Simulation summary

WRu₆Ti₅ [Cmmm, #65] by PET-OMat-S (machine-learned potential) (remark: without LO-TO splitting) => highest phonon wavenumber at q = 0 (without LO–TO splitting) 315 cm-1
CuZnInSe3 [Cm] by PBEsol (remark: without LO-TO splitting) => highest phonon wavenumber at q = 0 (without LO–TO splitting) 226 cm-1
C₆H₃F₅O₃Se [P1̄, #2] by r2SCAN+D3(BJ) (remark: without LO-TO splitting) => highest phonon wavenumber at q = 0 (without LO–TO splitting) 3406 cm-1
MgMn₃SeSTe₂ [Cm, #8] by MACE-MPA-0 (machine-learned potential) (remark: without LO-TO splitting) => highest phonon wavenumber at q = 0 (without LO–TO splitting) 289 cm-1
LiSr₂AgP₂ [P6̄m2, #187] by PBEsol (remark: without LO-TO splitting) => highest phonon wavenumber at q = 0 (without LO–TO splitting) 414 cm-1
LaMoAl4 [Pmma] by PET-OMat-S (machine-learned potential) (remark: without LO-TO splitting) => highest phonon wavenumber at q = 0 (without LO–TO splitting) 398 cm-1
Mn2Zr2CGe2 [I4/mmm] by PBEsol (remark: without LO-TO splitting) => highest phonon wavenumber at q = 0 (without LO–TO splitting) 646 cm-1
hexagonal VB₂, -2.4% biaxial strain in the (0001) plane, other dimensions held by LDA (remark: without LO-TO splitting) => highest phonon wavenumber at q = 0 (without LO–TO splitting) 1047 cm-1
ZrFeGa5 [P4/mmm] by PET-OMat-S (machine-learned potential) (remark: without LO-TO splitting) => highest phonon wavenumber at q = 0 (without LO–TO splitting) 288 cm-1
Nb₄Ru₂NiAl₉ [P4mm, #99] by PET-OMat-S (machine-learned potential) (remark: without LO-TO splitting) => highest phonon wavenumber at q = 0 (without LO–TO splitting) 370 cm-1
TiWCoCu [Pm, #6] by SevenNet-0 (machine-learned potential) (remark: doubtful: it relaxed to a cell whose proportions differ from the given one's by over 8%; without LO-TO splitting) => highest phonon wavenumber at q = 0 (without LO–TO splitting) 302 cm-1
CoNi2Ag3Pt6 [Pm] by SevenNet-0 (machine-learned potential) (remark: without LO-TO splitting) => highest phonon wavenumber at q = 0 (without LO–TO splitting) 232 cm-1
GeSeS [P4/mbm] by SevenNet-l3i5 (machine-learned potential) (remark: without LO-TO splitting) => highest phonon wavenumber at q = 0 (without LO–TO splitting) 461 cm-1
PtNi₈ [I4/mmm, #139] by EAM (force field) (remark: without LO-TO splitting) => highest phonon wavenumber at q = 0 (without LO–TO splitting) 287 cm-1
Ba4Bi2S [I4/mmm] by vdW-DF-cx (remark: without LO-TO splitting) => highest phonon wavenumber at q = 0 (without LO–TO splitting) 287 cm-1
Ba₂Cu₂BiSb [P4̄m2, #115] by HSE06 (remark: without LO-TO splitting) => highest phonon wavenumber at q = 0 (without LO–TO splitting) 121 cm-1